Computed values

a polar o-phase (Pca21) Hf0.5Zr0.5O2 (111) film with 5 layers of metal ions and vacuum on both sides (polarization parallel to c, Hf and Zr on alternate planes, 1 × (O²⁻ added at the polarization's positive face and O²⁻ taken off at its negative face) per 45 Å² cell) was studied in one-shot HSE06 on r²SCAN+rVV10 orbitals and geometries (remark: this method missed its lab check; the k-mesh can miss a band edge), where its ionisation energy (from the bulk band edge, polarization's positive face) equals 7.06 eV.